{"compound": "(110)-oriented AuPdCa2 surface", "space_group": "Fm-3m, #225", "system": "5.0-Å-thick slab", "method": "BEEF-vdW", "remark": "doubtful", "density of states within about 0.2 eV of the Fermi level [states/eV per atom]": 0.500}
{"compound": "Ir2PdSi2", "space_group": "P4/mbm", "system": "(100) surface, 7.0 Å film", "method": "GGA-PBEsol", "density of states within about 0.2 eV of the Fermi level [states/eV per atom]": 0.527}